{"compound": "Ni6InSb", "space_group": "No. 25", "method": "DFT (r2SCAN)", "⟨q_Bader⟩(Ni) [e]": -0.14, "⟨q_Bader⟩(In) [e]": 0.53, "⟨q_Bader⟩(Sb) [e]": 0.30}
{"compound": "TiPd8Sb2", "space_group": "No. 71", "method": "DFT (r2SCAN)", "⟨q_Bader⟩(Ti) [e]": 1.59, "⟨q_Bader⟩(Pd) [e]": -0.34, "⟨q_Bader⟩(Sb) [e]": 0.57}